First-principles data

According to r2SCAN+rVV10 on rescaled r2SCAN geometries, He migration by the interstitial mechanism in TiSi2 (Cmcm) (remark: not checked against measurements; reaching this path from the most stable site may cost more) has a migration barrier for diffusion in three dimensions (without zero-point energy) of 1.70 eV and a migration barrier for diffusion in three dimensions (with zero-point energy from r2SCAN) of 1.65 eV. According to r2SCAN, S hopping between interstitial positions in tantalum nitride (P$\bar{6}$m2) (host N pushed off its site and replaced by S in the relaxed initial state) (remark: not checked against measurements; the small cell strains the interstitial, raising its energy; the small cell strains the saddle, raising its energy; a lower path may have been missed) has a migration barrier for diffusion in three dimensions (without zero-point energy) of 6.15 eV and a migration barrier for diffusion in three dimensions (with zero-point energy) of 6.15 eV.